Calculated properties

At the DFT (LDA) level, the point defect Ga_Cd (next to 1 Se and 3 Te) in Cd₃ZnSeTe₃ (Pmm2) (1-in-12 replacement) (remark: doubtful) shows a net spin magnetic moment per cell of 0.472 μB and a maximum local spin moment of 0.099 μB.
At the DFT-PBEsol level, N substituting for O (site 3 of 3) in KLaTi2O6 (P4/mmm) (8.33% N) shows a net spin magnetic moment per cell of 1 μB and a maximum local spin moment of 0.445 μB.
According to DFT-r2SCAN, the point defect B_C in rhombohedral BaCN₂ (1-in-12 replacement) has a net spin magnetic moment per cell of 1 μB and a maximum local spin moment of 0.264 μB.
According to DFT-PBEsol, the neutral point defect Se_Ga in YGaSe₂ (R-3m) (supercell size: 28 atoms) has a net spin magnetic moment per cell of 2.958 μB and a maximum local spin moment of 0.817 μB.
According to PBEsol+U, O substituting for F in LaCrF6 (Fm-3m) (1 in 24) has a net spin magnetic moment per cell of 11 μB and a maximum local spin moment of 2.817 μB.
At the DFT-PBEsol level, the neutral point defect V_Ba in BaTiO₃ (Pm) (supercell size: 30 atoms) (remark: doubtful: the moment doesn't fit the electron count, so bands are partly filled on this k-mesh) shows a net spin magnetic moment per cell of 1.074 μB and a maximum local spin moment of 0.091 μB.
According to rVV10, a neutral I vacancy (next to 2 Ga and 1 Y) in YGaI4 (C2/m) (36-atom cell) (remark: doubtful) has a net spin magnetic moment per cell of 1 μB.
At the TASK level, the point defect F_O (4-fold site) in Y₂Zr₂O₇ (C2/m) (1-in-21 replacement) shows a net spin magnetic moment per cell of 0.997 μB and a maximum local spin moment of 0.378 μB.
At the r2SCAN+rVV10 level, a neutral Li interstitial in LiLa2FeO6 (R-3) (40-atom cell) (remark: not the ground state) shows a net spin magnetic moment per cell of 11 μB and a maximum local spin moment of 2.413 μB.
At the DFT-r2SCAN level, the point defect Cu_Ni in NiTiO₃ (R3c) (1-in-8 replacement) (remark: not the ground state; doubtful) shows a net spin magnetic moment per cell of 13 μB and a maximum local spin moment of 1.649 μB.
According to rVV10, Si substituting for Bi in Bi2Ge3O9 (P63/m) (1 in 4) has a net spin magnetic moment per cell of 1 μB and a maximum local spin moment of 0.164 μB.
At the DFT-PBEsol level, the point defect Fe_Cd in Cu₂CdSnTe₄ (I-42m) (1-in-4 replacement) (remark: doubtful: the moment doesn't fit the electron count, so bands are partly filled on this k-mesh) shows a net spin magnetic moment per cell of 3.852 μB and a maximum local spin moment of 2.953 μB.